[r2SCAN+D3(BJ)] silver gallium oxide [P4/mmm, #123] (remark: doubtful): electronic DOS in a window of about ±0.2 eV centered on the Fermi energy = 0.116 states/eV per atom
[RPBE] K4ZnP2 [C2221, #20], +1.5% (001) biaxial strain: electron effective mass m* = 0.27 m_0
[DFT-PBEsol] Na2BiNbO6 [R3, #146]: lattice constant a = 5.580 angstrom, lattice constant c = 13.83 angstrom, ρ = 5.930 g/cc, mean nearest-neighbour distance = 2.055 angstrom
[rigid-ion Morse (force field)] TiSi3O8 [P-4m2, #115], 6 GPa: average volume per atom = 17.6 Å³/atom
[GFN1-xTB (tight binding)] GeSi4C [Imm2], -1% uniaxial strain along [001]: average volume per atom = 18.5 Å³/atom
[GW (G0W0@PBE)] PTO [Amm2, #38]: computed bandgap energy = 3.97 eV
[PBE+D3(BJ)] trigonal selenium, +1.6% strain along [11-20], no Poisson relaxation: ΔE vs. the undeformed cell = 0.553 meV/atom, uniaxial stress (tension positive) = 0.518 GPa
[PBE+D3(BJ)] InGa3TeSe3 [P3m1, #156], +2% [11-20] uniaxial strain (remark: without LO-TO splitting): highest optical phonon frequency at Γ = 285 1/cm
[DFT-PBEsol] NiCuSn2 [P-3m1, #164], at the lattice parameters of AuCuSn2: mean nearest-neighbour distance = 2.674 angstrom, mean bond length between the Ni site and its 8 nearest neighbours = 2.694 angstrom
[DFT-PBEsol] PdNiV [P4/nmm, #129]: total magnetic moment per atom = 0.29 μB per atom
[DFT-PBE] ScFe3O6 [R3, #146]: ρ = 4.833 g/cc, mean nearest-neighbour distance = 1.948 angstrom, lattice constant a = 5.121 angstrom, lattice constant c = 14.00 angstrom, mean bond length between the Sc site and its 6 nearest neighbours = 2.126 angstrom
[HSE06@PBE] GaAl5Sb3As3 [Pm, #6]: computed bandgap energy = 1.19 eV